Simulation summary

When an ordered monolayer of the amine C10H6F17N (R-NH2 → RNH2*, R = 1H,1H,2H,2H-perfluorodecyl) on alpha-phase Al2O3 with a clean exposed (0001) plane (2.56 molecules per nm², 1 per cell) is calculated with rev-vdW-DF2 (remark: this kind of calculation missed its lab check; such tilts were far too large), the inclination of the molecular tails to the surface normal is 52 degrees.
We ran rev-vdW-DF2 on an ordered monolayer of the thiol C12H23F3S (R-SH → RS* + ½ H2, R = 12,12,12-trifluorododecyl) on clean Mo(110) (4.77 molecules per nm², 1 per cell) (remark: this kind of calculation missed its lab check; such tilts were far too large) and found that its inclination of the molecular tails to the surface normal is 34 degrees.
We ran rev-vdW-DF2 on an ordered monolayer of the sulfonic acid C4H10O3S (R-SO3H → RSO3* + H*, R = butyl, H* on a surface anion) on bare monoclinic HfO2(001) substrate (3.79 molecules per nm², 1 per cell) (remark: this kind of calculation missed its lab check; such tilts were far too large) and found that its inclination of the molecular tails to the surface normal is 40 degrees.
We ran rev-vdW-DF2 on an ordered monolayer of the carboxylic acid C13H23F3O2 (R-COOH → RCOO* + ½ H2, R = 12,12,12-trifluorododecyl) on clean Cu(111) (4.55 molecules per nm², 1 per cell) (remark: this kind of calculation missed its lab check; such tilts were far too large) and found that its inclination of the molecular tails to the surface normal is 38 degrees.
When an ordered monolayer of the alcohol C18H38O (R-OH → RO* + ½ H2, R = octadecyl) on clean W(110) (3.54 molecules per nm², 1 per cell) is calculated with rev-vdW-DF2 (remark: this kind of calculation missed its lab check; such tilts were far too large), the inclination of the molecular tails to the surface normal is 53 degrees.
We ran rev-vdW-DF2 on an ordered monolayer of the silanetriol C12H12O3Si (O-H* + R-Si(OH)3 → O-Si(OH)2R* + H2O, R = biphenyl-4-yl) on α-cristobalite SiO2(101) with 4.9 single silanols per nm² (2.45 molecules per nm², 1 per cell) (remark: this kind of calculation missed its lab check; such tilts were far too large; the silanes aren't cross-linked) and found that its inclination of the molecular tails to the surface normal is 61 degrees.